Calculated properties

hexagonal Ta<sub>4</sub>Nb<sub>3</sub> [P6/mmm]
functional: DFT (PBEsol)
remark: without LO-TO splitting
highest Γ-point phonon frequency: 326 1/cm

trigonal PdAuAgSn<sub>2</sub> [P3m1]
functional: PET-OMat-S (machine-learned potential)
remark: without LO-TO splitting
highest Γ-point phonon frequency: 161 1/cm

trigonal BaCrPO<sub>6</sub> [P312]
functional: DFT (PBEsol)
remark: without LO-TO splitting
highest Γ-point phonon frequency: 764 1/cm

CeCu2Si2 [I4/mmm, tetragonal]
functional: DFT (r2SCAN)
remark: without LO-TO splitting
highest Γ-point phonon frequency: 430 1/cm

tetragonal BaLaTi<sub>2</sub>O<sub>6</sub> [P4/mmm]
functional: SevenNet-l3i5 (machine-learned potential)
remark: without LO-TO splitting
highest Γ-point phonon frequency: 574 1/cm

Au2GaPb2 [Cmc21]
functional: DFT (PBEsol)
remark: without LO-TO splitting
highest Γ-point phonon frequency: 210 1/cm

monoclinic C<sub>4</sub>H<sub>4</sub>N<sub>8</sub> [P2<sub>1</sub>/c], at 4 GPa
functional: r2SCAN+D3(BJ)
remark: without LO-TO splitting
highest Γ-point phonon frequency: 3328 1/cm

CrNi5 [P4/mmm]
functional: MEAM (force field)
remark: without LO-TO splitting
highest Γ-point phonon frequency: 309 1/cm

trigonal Cs<sub>6</sub>OSe<sub>2</sub> [P-3m1]
functional: MACE-MPA-0 (machine-learned potential)
remark: without LO-TO splitting
highest Γ-point phonon frequency: 210 1/cm

rhombohedral Hf<sub>2</sub>Al<sub>2</sub>NbN<sub>5</sub> [R-3m]
functional: DFT (PBEsol)
remark: without LO-TO splitting
highest Γ-point phonon frequency: 725 1/cm

trigonal Sn<sub>3</sub>Se<sub>2</sub>Te [P-3m1]
functional: optB88-vdW
remark: without LO-TO splitting
highest Γ-point phonon frequency: 147 1/cm

orthorhombic RhIrNi<sub>2</sub>Al<sub>4</sub> [Pmm2]
functional: MACE-MPA-0 (machine-learned potential)
remark: without LO-TO splitting
highest Γ-point phonon frequency: 343 1/cm